Calculations on the band of the torsion of OH bonded to Si (the 2nd highest in wavenumber of 3 such; one mode per cell) at the reacting site after the step Si-O-H* + HfCl4 → Si-O-HfCl3* + HCl (earlier: SiCl4 binds at O-H and loses Cl as HCl, then H2O replaces the grafted group's Cl with OH, releasing HCl (three times)) on Q³ α-cristobalite SiO2(101) surface (4.9 SiOH nm⁻²) (simulation cell of 1.6 nm²) with rev-vdW-DF2 (remark: not checked against measurements; the product may have lower forms; less sure, as it couples to atoms that were held) yield an infrared intensity (per cell, field normal to the surface) of 3.0 km/mol.

Calculations on the band of the antisymmetric Si-H stretch of SiH2 bonded to two Si (one mode per cell) at the reacting site after the step Si2H6(g) → Si2H5* + H* (at an adatom and the nearest rest atom (bare Si and bare Si)) on clean, adatom-reconstructed silicon(111)-2×2 surface (simulation cell of 1.5 nm²) with rev-vdW-DF2 (remark: not checked against measurements; the product may have lower forms) yield an infrared intensity (per cell, field normal to the surface) of 0.7 km/mol.

With rev-vdW-DF2, we obtain for the band of the Ta-Cl stretch of Cl bonded to Ta (one mode per cell) at the reacting site after the step TaCl5 → TaCl4* + Cl* on adsorbate-free Ru(0001) (simulation cell of 1.0 nm²) (remark: not checked against measurements; the product may have lower forms) an infrared intensity (per cell, field normal to the surface) of 16 km/mol.